Simulation summary

WMo3S8 in P-6m2, Re substituting for Mo (site 2 of 2), 8.33% Re
functional: PBE+D3(BJ)
a: 3.146 Å
c-axis lattice parameter: 24.11 Å
average bond length at the dopant site (6 nearest neighbors): 2.392 Å
per-atom volume change ΔV/V0: -0.421 %

FeCo7 intermetallic in P-6m2
functional: DFT-PBEsol
formation energy: 0.0 eV per atom